Computed values

Within HSE06, interstitial B in rutile SnO2 (P42/mnm) (with the pure elements as reservoirs) (remark: a lower state may be missing; not checked against measurements) is found to have a formation energy with Fermi level in mid gap of -4.12 eV, a most stable charge with Fermi level in mid gap of 3 e and a formation energy with Fermi level at valence band top (charge +3) of -8.41 eV. Within rev-vdW-DF2 with HSE06 band edges, a Co substitutional on Zr (Co_Zr) in ordered Hf₀.₅Zr₀.₅O₂ (Cmmm) (with the pure elements as reservoirs) (remark: not checked against measurements) is found to have a formation energy with Fermi level in mid gap of 8.30 eV and a most stable charge with Fermi level in mid gap of -2 e. Within HSE06, a N interstitial defect (Nᵢ) in diamond-cubic Ge (Fd3̄m) (with the pure elements as reservoirs) (remark: an unsure finite-size correction; a lower state may be missing; not checked against measurements) is found to have a formation energy with Fermi level in mid gap of 2.98 eV, a most stable charge with Fermi level in mid gap of -1 e and a formation energy with Fermi level at valence band top (charge -1) of 3.36 eV. Within rev-vdW-DF2 with HSE06 band edges, a Ce substitutional on Hf (Ce_Hf) in ferroelectric orthorhombic HfO₂ (with the pure elements as reservoirs) (remark: not checked against measurements) is found to have a formation energy with Fermi level in mid gap of 0.96 eV and a most stable charge with Fermi level in mid gap of 0.00 e.